Computed values

Formula & System & Functional & Remark & Result \\
\hline
amorphous InGaZnO$_{4}$ quenched at 3 K/ps & O atom (neighbours Ga at 1.82 Å (which has 4 O), Zn at 1.92 Å (4 O), Zn at 1.99 Å (4 O); 2.47 Å from the defect) at interstitial H (charge -1; as H on metal; nearest metals Zn at 1.7 Å, In at 2.0 Å, Ga at 2.4 Å, Zn at 3.0 Å and Ga at 3.1 Å) & DFT (r2SCAN) & such values missed their lab check; a learned potential made the glass; usually not the lowest form at this charge & quadrupole coupling C_Q of ¹⁷O 4.72 MHz; field-gradient asymmetry η 0.37 \\
a single Ta adatom on bare AlN(10-10) & - & r2SCAN+rVV10 & - & distance to the nearest N atom (at its lowest site) 1.90 Å; height above the clean surface's outermost atom (at its lowest site) 1.43 Å; Bader charge (at its lowest site) 0.50 e; magnitude of its Hirshfeld spin moment (at its lowest site) 0.73 μB \\
regular Al-O bonding site near the all-amorphous interface of Al$_{2}$O$_{3}$ on In$_{3}$GaZn$_{2}$O$_{8}$ & 2.8 Å into the amorphous Al2O3 from interface 2, total charge 0, reaction: Al-O + H2 → Al-H + H-O & DFT (r2SCAN) & one path at one site in one model; the products have a lower arrangement; not checked against measurements & energy of the final state relative to the neutral site alone and H2 in the gas 1.93 eV \\
wurtzite GaN doped with 50% Y on the cation sites & unstressed single-domain crystal, disorder represented by a single Ga$_{24}$Y$_{24}$N$_{48}$ quasirandom cell & DFT (LDA) & the same calculation in r2SCAN+rVV10 missed its lab check & piezoelectric constant d33 42.2 pm/V; piezoelectric constant d31 -17.9 pm/V; piezoelectric constant d15 -3.6 pm/V; piezoelectric constant d33,f of a clamped film (along c) 16.43 pm/V \\